DFT results

formula, case, functional, remark, energy relative to the favored configuration with site symmetry 1 [eV], average Ta nearest-neighbor distance [angstrom], minimum nearest-neighbor bond length d_min of Ta [angstrom], maximum nearest-neighbour distance of Ta [angstrom], Ta offset from the regular lattice position [angstrom], magnetic moment per dopant atom [μ_B]
MgZnO2 (Pmc21) with 6.25% of the Mg sites occupied by Ta (1.3×10²¹ cm⁻³), "ordered alloy, periodic array of neutral dopants, at the undoped r2SCAN lattice, lowest competing form, site symmetry 1", r2SCAN meta-GGA, not checked against measurements, 0.05, 2.005, 1.894, 2.137, 0.30, 1